First-principles data

According to harmonic transition-state theory on RPBE//rev-vdW-DF2, loss of one H atom from adsorbed CH3CHCH2 to the surface, forming CH3CHCH* and H*, on Si-terminated Mo5Si3(110) has a log10 of the forward rate constant in s⁻¹ (200 °C) of 4.6, a log10 of the forward rate constant in s⁻¹ (300 °C) of 6.0, a log10 of the forward rate constant in s⁻¹ (400 °C) of 7.0, a log10 of the backward rate constant in s⁻¹ (300 °C, per site at unit coverages) of 7.5 and a log10 of the reaction probability per collision from the gas (300 °C) of -6.1. At the harmonic transition-state theory on rev-vdW-DF2 level, the elementary step CoH(PF3)2* → CoH(PF3)* + PF3* on CoSi2(110) with mixed Co/Si termination (remark: this method missed its lab check on barriers) shows a log10 of the forward rate constant in s⁻¹ (200 °C) of 5.6, a log10 of the forward rate constant in s⁻¹ (300 °C) of 6.9, a log10 of the forward rate constant in s⁻¹ (400 °C) of 7.8 and a log10 of the backward rate constant in s⁻¹ (300 °C, per site at unit coverages) of -1.2. At the harmonic transition-state theory on r2SCAN+rVV10//rev-vdW-DF2 level, the Langmuir–Hinshelwood step ZrF2* + H* → ZrF* + HF* on Si-terminated ZrSi2(021) (axes c < a < b) (remark: the same calculation in rev-vdW-DF2 missed its lab check on barriers; the saddle is only one stage's, and another may be higher; DFT didn't follow the whole path) shows a log10 of the forward rate constant in s⁻¹ (200 °C, per site at unit coverages) of -10.5, a log10 of the forward rate constant in s⁻¹ (300 °C, per site at unit coverages) of -6.2, a log10 of the forward rate constant in s⁻¹ (400 °C, per site at unit coverages) of -3.1 and a log10 of the backward rate constant in s⁻¹ (300 °C, per site at unit coverages) of 11.2. At the harmonic transition-state theory on optB88-vdW//rev-vdW-DF2 level, Ir(CH2CHCH2)(CO)3* → Ir(CH2CCH2)(CO)3* + H* on Ir(111) already carrying 5.6 × 10¹⁴ NH/cm² (1.61 nm² cell) (remark: the same calculation in rev-vdW-DF2 missed its lab check on clean surfaces' barriers; a bond is so stretched that an adsorbate may be little more than its pieces; a ligand is bound by another atom than usual; the layer rearranges into a higher form than its reference, and a lower one may exist; an adsorbed state may be short-lived; the layer has a lower arrangement that the search missed; the search may have missed a lower arrangement of the layer; may be too fast, as any rise to the separated fragments isn't counted) shows a log10 of the forward rate constant in s⁻¹ (200 °C) of 10.1, a log10 of the forward rate constant in s⁻¹ (300 °C) of 10.6 and a log10 of the forward rate constant in s⁻¹ (400 °C) of 11.0.